Simulation summary

[DFT (r2SCAN)] amorphous InGaZnO4, Zn atom (bonded to 4 O; to 5 O without the defect; 2.30 Å from the defect) at interstitial H (charge +1; as a hydroxyl; nearest metals Zn at 2.3 Å, Zn at 2.4 Å, Zn at 2.5 Å, In at 2.5 Å and In at 2.7 Å) (remark: not checked against measurements; a learned potential made the glass; without the cell's charged background, about 0.2 eV higher per unit of positive charge; with the core hole its sign may differ): Zn 1s binding energy shift without final-state effects, relative to the Zn average in the defect-free film = 0.30 eV, initial-state Zn 1s core-level shift (CLS) from the same atom's binding energy in the pristine structure = 0.22 eV